| formula | space group | system | method | remark | result |
|---|---|---|---|---|---|
| c-boron arsenide | - | fluorine on the arsenic site | r2SCAN with HSE06 band edges | such peaks were too low in GaN | photoluminescence peak energy for radiative recombination of a valence-band hole with the defect in charge state -1 1.05 eV |
| α-quartz SiO2 | P3221 | Ga on Si's site next to interstitial H, net spin 1 μB at charge -1 and 0 μB at charge -2, in a metastable form at charge -2 | HISS + one-dimensional multiphonon theory with HSE06 coupling | it has rearranged away from the named sites; one charge is never the lowest (negative U); the pair isn't bound at some charges; the repulsion is overstated; such values missed their lab check badly, and real capture can be far faster | direct NMP electron capture cross section, 300 K, charge state -1 4.8e-19 cm² |
| gas-phase reaction CH3C(O)OH + SiCl(OSiH3)3 → HCl + Si(OSiH3)3(OC(O)(CH3)) | - | second reactant: a molecular model of a chloride; surface modeled: silica | PBE0-D3(BJ)//ωB97X-D3(BJ) | not checked against measurements | enthalpy change of the reaction at 298 K -7.9 kJ mol⁻¹ |
| substitutional N on the Se sublattice next to an adjacent V_Se in the same Se sublayer of unsupported monolayer 2H-WSe2 | - | - | rev-vdW-DF2 | not checked against measurements | defect formation energy in the neutral charge state, with chemical potentials set by N2 gas and solid Se 3.67 eV |
| clean TiN(100) | - | TiCl4 adsorbed on a full inhibitor layer of acetic acid (bound by AcOH → C2H3O2* + ½ H2; 5.6 per nm²), less one molecule per cell,, slab cell with a surface area of 1.78 nm² | rev-vdW-DF2//r2SCAN+rVV10 | not checked against measurements | adsorption energy of the intact molecule, negative when bound -1.36 eV |
| dissociation of surface-bound cyclo[CCHCHCHCHCH] into cyclo[CCCHCHCHCH]* and H* on RuAl(100) terminated by Al | - | - | RPBE//rev-vdW-DF2 | not checked against measurements | surface reaction energy ΔE, each adsorbate in its own cell 0.36 eV |
| single Cu adatom on a pseudomorphic Cu monolayer on Ru(0001) | - | - | RPBE | the same calculation in r2SCAN+rVV10 missed its lab check on metal adatoms; the added element's arrangement is assumed | energy of adsorption from the free atom (negative for stable adsorption) -2.376 eV |
| N on O's site in amorphous InGaZnO4 (cooled at 3 K/ps) | - | at an O site originally bonded to Ga at 1.89 Å, Ga at 1.89 Å, Ga at 1.92 Å, Fermi level at the conduction band minimum, against ½N2 and ½O2 | HSE06 hybrid DFT | a learned potential made the glass; not checked against measurements, and a related check on crystals missed; a single hole may be bound too weakly; one site in one model; includes a lasting rearrangement of the glass | formation energy in charge state 0 4.61 eV |
| amorphous HfO2 with 6.7 OH/nm² | - | H2 adsorbed on a full inhibitor layer of acetic acid (bound by AcOH + OH* → C2H3O2* + H2O; 6.7 per nm²), surface cell area 1.19 nm², p = 10 Pa | transition-state theory on HSE06-D3(BJ)//r2SCAN+rVV10 | r2SCAN+rVV10 missed its lab check on layers' densities and losses; one patch of a glass that a learned potential made | log10 of the fractional coverage of physisorbed or chemisorbed intact molecules in equilibrium with the gas at 250 °C, not counting reactions -7.2 |
| amorphous mixed oxide of indium, gallium and zinc in the atomic proportions 10:1:1 | - | O atom (neighbours In at 2.11 Å (which has 5 O), In at 2.23 Å (6 O), In at 2.25 Å (5 O), In at 2.42 Å (5 O); 2.62 Å from the defect) at an O vacancy (charge 0; the missing O was bonded to 3 In; nearest metals In at 1.8 Å, In at 1.8 Å, In at 3.0 Å, In at 3.2 Å and In at 3.5 Å) | r2SCAN ΔSCF | not checked against measurements; a learned potential made the glass | O 1s XPS binding energy shift vs. the mean over O atoms in the defect-free film -0.17 eV |
| twin boundary on (10-14) in WC-type MoP | - | - | DFT (PBEsol) | not checked against measurements; a lower structure may exist | σ_GB (grain boundary energy) 1.655 J/m2 |
| a rearranged form of hydroxylated hexagonal La2O3(0001), with OH, after adsorbing 1.7 HCl per nm² | - | 1.20 nm² cell | r2SCAN+rVV10 | a rebuilt layer, which a real surface needn't reach; from a provisional projection | mean H-La ICOHP (added H bonded to 1 La and 1 O) -0.29 eV; mean H-La bond order ICOBI (added H bonded to 1 La and 1 O) 0.02; mean H-O ICOHP (added H bonded to 1 La and 1 O) -9.27 eV; mean H-O bond order ICOBI (added H bonded to 1 La and 1 O) 0.69 |
| an isolated pair of neutral He and Ir atoms | - | lowest electronic state found, relative to the separate atoms | scalar-relativistic MP2 | not checked against measurements; lacks spin-orbit coupling, which matters here; less sure, as one determinant describes the pair poorly | interaction energy at a separation of 1.5 Å 1.545 eV; interaction energy at a separation of 2.2 Å 0.361 eV |
| the gas-phase dissociative electron attachment e⁻ + C3F6 → C2F3 + CF3⁻ | - | parent molecule: hexafluoropropene | B2GP-PLYP-D3(BJ)//ωB97X-D3(BJ) | not checked against measurements | thermochemical threshold E_th(0 K) 2.97 eV |
| thermal ALD of molybdenum on Mo(110) with Mo(C6H6)2 as the precursor, followed by CH3CH2I and then H2 | - | doses: 10 Pa for 2 s then 100 Pa for 10 s then 100 Pa for 10 s, with 5 s purges | a mean-field microkinetic model on r2SCAN+rVV10//rev-vdW-DF2 (worse than guessing on published processes) | this model missed its lab check; the model has no sink for the precursor's carbon, so any that stays limits growth; self-limited growth, with solid MoC favoured; growth that counts as self-limited may still rise with the dose | net Mo atom uptake per ALD cycle at 300 °C 0.18 atoms/nm² |
| Rh substituted at the Hf position in non-crystalline Hf41Si11N48 | - | average over sites | PBEsol on r2SCAN geometries | not checked against measurements; a learned potential made the glass; some hops don't start from their lowest state; sites were chosen for an easy hop of the host's atom | ΔE‡ for the hop into a neighboring Hf vacancy 0.76 eV |
| Be2Nb3 | No. 127 | r2SCAN-relaxed structure | r2SCAN + Boltzmann transport with a constant mean free path | not checked against measurements | orbital magnetoresistance with the field perpendicular to the current (three-axis average, field × mean free path = 100 T nm) 1.9 %; orbital magnetoresistance with the field perpendicular to the current (three-axis average, field × mean free path = 1000 T nm) 42 %; three-axis-averaged longitudinal orbital magnetoresistance at Bλ = 100 T·nm 0.59 %; three-axis-averaged longitudinal orbital magnetoresistance at Bλ = 1000 T·nm 10 % |
| β-Si3N4(0001) with NH2 at 6.0 × 10¹⁴ cm⁻² and NH at 6.0 × 10¹⁴ cm⁻² | - | reaction N-SiH2I* + NH2 → N-SiHI* + NH3 (hydrogen abstraction by a radical; following N-H* + SiH2I2 → N-SiH2I* + HI; the grafted Si is bonded to one NH of the surface), lateral cell size 1.50 nm² | rev-vdW-DF2//r2SCAN+rVV10 | not checked against measurements | energy of the separated products relative to the separated reactants -1.09 eV; energy of the adsorbed products relative to the separated reactants, prior to desorption -1.38 eV; ΔE for desorption of the volatile product 0.29 eV |
| amorphous mixed oxide of indium, gallium and zinc in the atomic proportions 4:2:3 | - | O atom (bonded to 2 In and 2 Zn at 1.98 to 2.22 Å), quenched structure 2, no defects | HSE06 on r2SCAN geometries | such values missed their lab check; a learned potential made the glass | ¹⁷O quadrupolar coupling constant C_Q 1.62 MHz |
| amorphous indium gallium oxide (In:Ga = 2:1 in atomic ratio) with interstitial hydrogen | - | E_F at CBM, ½H2 as reference state, 180-atom structure no. 1 | HSE06 (relaxed in HSE06) | a learned potential made the glass; the activation energy is too high, to judge by measurements | formation plus migration energy for long-range diffusion, from the lowest-energy site, charge state +1 0.06 eV |
| Ga2O3 with an amorphous structure | - | Ga atom (neighbours O at 1.93, 1.97 and 1.98 Å; nearest metal Ga at 2.84 Å; 1.6 Å from the defect) with the most spin in its sphere at an O vacancy (charge +1; the missing O was bonded to 3 Ga; nearest metals Ga at 1.6 Å, Ga at 2.8 Å, Ga at 2.9 Å, Ga at 3.2 Å and Ga at 3.3 Å) | LAK on r2SCAN geometries | a learned potential made the glass; this form is never the stable one in HSE06 | s contribution to the local spin moment in the PAW sphere 0.267 electrons; atomic p spin population (PAW sphere) 0.106 electrons; local d spin magnetization in the PAW sphere -0.003 electrons |
| bare Cu(111) | - | ordered monolayer of the phosphonic acid C6H7O3P (R-PO(OH)2 → RPO3* + H2, R = phenyl) | rev-vdW-DF2 | not checked against measurements; a small difference, which magnifies errors; at one density or more, includes a rearrangement of the surface; at one density or more, without spin, though the layer may be magnetic | differential reaction energy per molecule from 4.55 to 5.21 molecules/nm² (negative = favorable) 6.0 eV |
| gaseous LaCl3(NHMe2)⁻ | - | doublet, anion of: trichloro(dimethylamine)lanthanum | ωB97X-D3(BJ) | - | largest Cl–La–N bond angle 142 degrees |
| a-GaZnO (Ga:Zn = 5:1) | - | Ga atom (bonded to 5 O; 3.20 Å from the defect) at interstitial H (charge -1; as H on metal; nearest metals Ga at 1.5 Å, Ga at 1.8 Å, Ga at 3.0 Å, Ga at 3.1 Å and Ga at 3.2 Å) | r2SCAN meta-GGA | not checked against measurements; a learned potential made the glass; usually not the lowest form at this charge; without the cell's charged background, about 0.2 eV higher per unit of positive charge; with the core hole its sign may differ | initial-state Ga 1s binding energy relative to the average for gallium in the defect-free film -0.37 eV; initial-state chemical shift of the Ga 1s XPS binding energy from the same atom's defect-free value -0.20 eV |
| amorphous-phase ZrO2 | - | reaction Zr-O + H2O → Zr-OH + H-O of one molecule with one Zr-O bond, one typical bond, r = 2.05 Å, θ(Zr–O–Zr) = 99°/125° to it, nearest neighbors of attacked Zr: 6 O, of leaving O: 3 Zr | transition-state theory on r2SCAN+rVV10 | not checked against measurements; a learned potential made the glass; other bonds change too; may be several orders of magnitude too high; the search is unsure in glasses with a metal; includes the molecule's move from another atom, where it may react more easily; the attacked bond doesn't fully break; no tunnelling or back reaction | common logarithm of the rate constant in s⁻¹ at T = 25 °C, given a molecule neighboring the bond -1.2 |
| aqueous cleavage of the Si-O bond of Si(C3H7)(OH)2-OSiH3 (a cluster model of a low-k film or a silane's monolayer) by HF with H3O⁺ | - | 1 M pre-complexed etchant, +3 explicit H2O, associative route | B3LYP-D4/C-PCM | this method missed its lab check | Gibbs free energy rise ΔG (25 °C, between the two barrier-defining points of ωB97M-V) 70.9 kJ mol⁻¹ |
| diplatinum silicide (Pt2Si) | No. 139 | platinum self-interstitial, interstitial void site, not a split interstitial, lowest-energy configuration found | RPBE + dilute-defect thermodynamics with r2SCAN vibrations | not checked against measurements | log₁₀ of the thermal-equilibrium defect concentration per lattice site at 400 °C at exact stoichiometry -16.5; log₁₀ of the thermal-equilibrium defect concentration per lattice site at 400 °C for an 0.2 at.% Pt excess -13.6; log₁₀ of the thermal-equilibrium defect concentration per lattice site at 400 °C for an 0.2 at.% Si excess -21.8 |
| tetragonal (P42/nmc) ZrO2 with Al on 6.25% of the cation sites and compensating vacancies on 1.56% of the O sites | - | clamped to the polar phase's (111) plane at +3% biaxial strain, in its own lowest orientation, one quasi-random Zr30Al2O63 cell | r2SCAN+rVV10 | not checked against measurements; the tetragonal cell is distorted, and is tetragonal only on average | smallest of the three pseudocubic lattice parameters 5.111 angstrom; intermediate pseudocubic lattice parameter 5.123 angstrom; longest pseudocubic lattice parameter 5.253 angstrom |
| gaseous Pd(iPrCp)2 | - | - | r2SCAN-D4//PBE0-D3(BJ) | a ground state's spin is unsure | ΔE_S–T (E_singlet − E_triplet) 0.2 kJ mol⁻¹ |
| [InF5(H2O)]²⁻ dissolved in water | - | octahedral, spin multiplicity 1 | ωB97M-V/SMD//B3LYP-D4 with no outer waters | - | smallest In–F Wiberg bond index (WBI) 0.39; highest indium–fluorine Wiberg bond order 0.40; In–O(water) Wiberg bond order 0.21 |
| a shorted capacitor of tetragonal (P4mm) PbTiO3 (001) between Rh-ended RhAl(001) electrodes | - | 17 cation planes thick, ending in PbO, CsCl-type RhAl strained to fit the film, abrupt single-domain model | RPBE on r2SCAN+rVV10 geometries | not checked against measurements; the electrode is strained by up to 7.8% | E_⊥ in the film (normal to the film plane, negative if opposing P) -0.9 MV/cm |
| H-covered GaP(001)-2×2 | - | reaction Zn(CH3)2(g) + H* → ZnCH3* + CH4(g) (exchange with a surface group; the molecule's C atom bonds to the surface group's H atom, and the rest of the molecule stays on the surface) at a surface P atom, one H on each dimer, 1.18 nm² cell | ωB97M-V//r2SCAN+rVV10 | not checked against measurements | ΔE_ads before reaction (negative if bound) -0.53 eV; overall reaction energy, from separated reactants to separated products -1.11 eV; ΔE_rxn from the separated reactants to the adsorbed products, prior to desorption -1.28 eV; energy cost of desorbing the gaseous product from the surface 0.17 eV |